First-principles data

DD-PBE0 on HSE06 geometries gives Nb on Hf's site next to interstitial F in monoclinic HfO2 (space group P21/c) (charge +1, spin 1/2, about C1 symmetry, nucleus: O with 3 Hf at 2.06 to 2.15 Å and 1 O at 2.23 Å, 2.23 Å from the atom with the most spin) an a$_{iso}$(¹⁷O) of -48.9 MHz, an electron–nuclear dipolar coupling constant T for ¹⁷O (A∥ = A$_{iso}$ + 2T) of -32.5 MHz, an eQV_zz/h at the ¹⁷O nucleus of -2.65 MHz and a spin density integrated over the atom's Voronoi cell of 0.191 electrons.